DFT results

We ran PBEsol on HSE06 geometries on an O vacancy with added 2 H (charge 0; 0.3 Å into the amorphous SiO2 from the interface; nearest its centre are O at 1.8 Å, H at 2.0 Å and O at 2.2 Å) in a stack of monoclinic HfO2(001) on amorphous SiO2 (remark: atoms' shifts narrowly missed their lab check; one small model of the interface; atoms move off their sites) and found that its defect-induced initial-state O 1s core-level shift for one atom 1.8 Å from the defect center is 0.18 eV, its defect-induced O 1s core-level binding energy shift (initial-state approximation, single atom at 2.2 Å from the defect centre, lower-valued of 2 groups there) is -2.03 eV, its defect-induced initial-state O 1s binding-energy shift for one atom 2.2 Å from the defect center (higher-valued of 2 site types at that distance) is -0.03 eV, its defect-induced initial-state O 1s core-level shift for one atom 2.4 Å from the defect center is -0.09 eV, its defect-induced Si 2p core-level binding energy shift (initial-state approximation, single atom at 2.5 Å from the defect centre, lower-valued of 2 groups there) is -0.51 eV and its defect-induced initial-state Si 2p binding-energy shift for one atom 2.5 Å from the defect center (higher-valued of 2 site types at that distance) is -0.04 eV. We ran PBEsol on r²SCAN geometries on interstitial N (1.7 Å into the monoclinic HfO2(010) from the electrode's outer plane; nearest its centre are N at 0.0 Å, Ti at 1.9 Å and Ti at 1.9 Å) in a stack of m-HfO2(010) with TiN(001) top and bottom electrodes and 3.7 additional O atoms per nm² (remark: atoms' shifts narrowly missed their lab check; one small model of the interface; includes a wider rearrangement of the stack) and found that its defect-induced initial-state O 1s core-level shift for one atom 3.0 Å from the defect center is 0.01 eV, its defect-induced initial-state O 1s core-level shift for one atom 3.2 Å from the defect center is -0.01 eV, its defect-induced O 1s core-level binding energy shift (initial-state approximation, single atom at 3.3 Å from the defect centre, 3rd highest in value of 3 groups there) is -0.09 eV, its defect-induced O 1s core-level binding energy shift (initial-state approximation, single atom at 3.3 Å from the defect centre, 2nd highest in value of 3 groups there) is 0.03 eV, its initial-state ΔBE(O 1s) due to the defect (single atom, highest ΔBE of 3 site types 3.3 Å from defect center) is 0.17 eV and its defect-induced initial-state O 1s core-level shift for one atom 3.5 Å from the defect center is -0.02 eV. When an O dangling bond (backed by one Si) (charge -1; 5.5 Å into the amorphous SiO2 from the interface; nearest its centre are O at 0.0 Å, Si at 1.5 Å and O at 2.7 Å) in a stack of model 3 of the SiO2/Si(001) interface is calculated with PBEsol on HSE06 geometries (remark: atoms' shifts narrowly missed their lab check; one small model of the interface), the defect-induced O 1s core-level binding energy shift (initial-state approximation, single atom at 3.1 Å from the defect centre, lower-valued of 2 groups there) is -1.04 eV, the defect-induced initial-state O 1s binding-energy shift for one atom 3.1 Å from the defect center (higher-valued of 2 site types at that distance) is -0.86 eV, the defect-induced initial-state Si 2p core-level shift for one atom 3.4 Å from the defect center is -1.03 eV, the defect-induced Si 2p core-level binding energy shift (initial-state approximation, single atom at 3.5 Å from the defect centre, lower-valued of 2 groups there) is -0.98 eV, the defect-induced initial-state Si 2p binding-energy shift for one atom 3.5 Å from the defect center (higher-valued of 2 site types at that distance) is -0.83 eV and the defect-induced initial-state O 1s core-level shift for one atom 3.6 Å from the defect center is -0.76 eV. We ran PBEsol on HSE06 geometries on a C dangling bond (backed by three Si) with added F (charge 0; 0.2 Å into the 4H-SiC from the interface; nearest its centre are C at 0.7 Å, F at 0.7 Å and Si at 2.1 Å) in a stack of SiO2 film on (11-20)-oriented 4H-SiC (remark: atoms' shifts narrowly missed their lab check; one small model of the interface) and found that its defect-induced initial-state O 1s core-level shift for one atom 2.9 Å from the defect center is -0.19 eV, its defect-induced initial-state C 1s core-level shift for one atom 3.0 Å from the defect center is 0.07 eV, its defect-induced initial-state O 1s core-level shift for one atom 3.1 Å from the defect center is 0.04 eV, its defect-induced initial-state C 1s core-level shift for one atom 3.1 Å from the defect center is 0.09 eV, its defect-induced initial-state Si 2p core-level shift for one atom 3.2 Å from the defect center is -0.02 eV and its defect-induced initial-state C 1s binding-energy shift averaged over 2 atoms 3.2 Å from the defect center is 0.05 eV.